Simulation summary

- Zn<sub>5</sub>CdS<sub>5</sub>Se [Cm, No. 8], neutral Se-on-S antisite defect (Se<sub>S</sub>) (site 1 of 5), 36-atom supercell, elemental reference states: optB88-vdW (remark: doubtful: it includes the strain energy of another functional's geometry) formation energy 0.60 eV
- Ni<sub>2</sub>Cr [I4/mmm, No. 139], (001) facet, thickness t = 21.3 Å: MVS density of states within about 0.2 eV of the Fermi level 1.184 states/eV per atom
- Ti<sub>5</sub>NbSi<sub>6</sub> [Immm, No. 71], Al substituting for Si (Al<sub>Si</sub>) (site 1 of 3), substitution level 1/12: HSE06 density of states within about 0.4 eV of the Fermi level 0.407 states/eV per atom
- BiPd<sub>5</sub>Se [P4/mmm, No. 123], Ge substituting for Bi (Ge<sub>Bi</sub>), substitution level 1/4: HSE06 (remark: doubtful: it includes the strain energy of another functional's geometry) substitution energy -0.03 eV
- Ag<sub>2</sub>Pt<sub>3</sub> [P1, No. 1], neutral vacant Ag site (Va<sub>Ag</sub>) (site 3 of 4), 30-atom supercell, Pt-rich conditions: PBEsol formation energy 1.36 eV
- AgMgSe<sub>2</sub>O<sub>6</sub> [C2/m, No. 12], Bi substituting for Se (Bi<sub>Se</sub>), substitution level 1/6: r²SCAN (remark: doubtful: the average over energy may be far from the value at the Fermi level itself, and can even change the other way) density of states within about 0.4 eV of the Fermi level 0.263 states/eV per atom
- Pt<sub>4</sub>RhV<sub>5</sub> [P4/mmm, No. 123], (110) facet, thickness t = 7.6 Å: r²SCAN mean distance to the nearest neighbour 2.582 Å, distance between the film's outermost nuclei 5.682 Å, shortest distance between two atoms 2.477 Å
- Bi<sub>4</sub>MgO<sub>8</sub> [P-1, No. 2]: r²SCAN formation energy -1.38 eV/atom
- PtHfGe [P-62m, No. 189], (10-10) facet, thickness t = 5.8 Å: HSE06 (remark: doubtful: it includes the strain energy of another functional's geometry) surface energy 2.29 J/m2
- SrReO3 [C2/m]: PBEsol formation energy -2.22 eV/atom
- Y<sub>4</sub>SeS<sub>2</sub> [R-3m, No. 166], (11-20) facet, thickness t = 3.8 Å: HSE06 (remark: doubtful: it includes the strain energy of another functional's geometry) surface energy 1.06 J/m2
- orthorhombic GaLuO<sub>3</sub>, (100) facet, thickness t = 11.0 Å: HSE12s+SOC electron affinity 3.06 eV
- Mo<sub>2</sub>TaTi [Cmcm, No. 63], (010) facet, thickness t = 8.9 Å: HSE06 (remark: doubtful: it includes the strain energy of another functional's geometry) surface energy 2.55 J/m2
- β-Ge<sub>3</sub>N<sub>4</sub>, Fe substituting for Ge (Fe<sub>Ge</sub>), substitution level 1/18: PBEsol (remark: doubtful) calculated widest gap near the Fermi level 0.311 eV
- NbO, (110)-cut slab, thickness ~10 Å, Sb replacing the outermost Nb atoms: r2SCAN+rVV10 density of states within about 0.2 eV of the Fermi level 0.489 states/eV per atom
- Pd<sub>2</sub>Ge [I4/mmm, No. 139], neutral Pd-on-Ge antisite defect (Pd<sub>Ge</sub>), 24-atom supercell, Pd-rich conditions: PET-MAD-S 1.6 (machine-learned potential) (remark: doubtful: it relaxed to a cell whose proportions differ from the given one's by over 8%) formation energy 0.75 eV